Simulation summary

r2SCAN-D4//PBE0-D3(BJ) run on gas-phase reaction [InH2F]2 → 2 InH2F (remark: not checked against measurements) finished: heat of dissociation at 298 K = 197.4 kJ mol⁻¹
CCSD(T)//PBE0-D3(BJ) run on gas-phase reaction [AlCl2(OH)]2 → 2 AlCl2(OH) (remark: not checked against measurements) finished: heat of dissociation at 298 K = 264.8 kJ mol⁻¹
CCSD(T)//PBE0-D3(BJ) run on gas-phase reaction [GaH2Me]2 → 2 GaH2Me (remark: not checked against measurements) finished: heat of dissociation at 298 K = 105.4 kJ mol⁻¹
CCSD(T)//PBE0-D3(BJ) run on gas-phase reaction [Pb(NMe2)2]2 → 2 Pb(NMe2)2 (remark: not checked against measurements) finished: heat of dissociation at 298 K = 154.1 kJ mol⁻¹
r2SCAN-D4//PBE0-D3(BJ) run on gas-phase reaction [Ta(OEt)5]2 → 2 Ta(OEt)5 (remark: not checked against measurements) finished: heat of dissociation at 298 K = 150.1 kJ mol⁻¹
r2SCAN-D4//PBE0-D3(BJ) run on the gas-phase reaction [TiBr4]2 → 2 TiBr4 (remark: not checked against measurements; the dimer is a loose pair) finished: heat of dissociation at 298 K = 8.8 kJ mol⁻¹
PBE0-D3(BJ) run on gas-phase reaction [CoBr2]2 → 2 CoBr2 (remark: not checked against measurements; a ground state's spin is unsure) finished: heat of dissociation at 298 K = 125.9 kJ mol⁻¹, ΔS(298 K, 1 bar) for the reaction = 149 J/(mol K)
CCSD(T)//PBE0-D3(BJ) run on the gas-phase reaction Al2(CH3CH2CH2CH2)2(CH3)4 → 2 Al(CH3CH2CH2CH2)(CH3)2 (remark: not checked against measurements) finished: 298 K dissociation enthalpy = 83.3 kJ mol⁻¹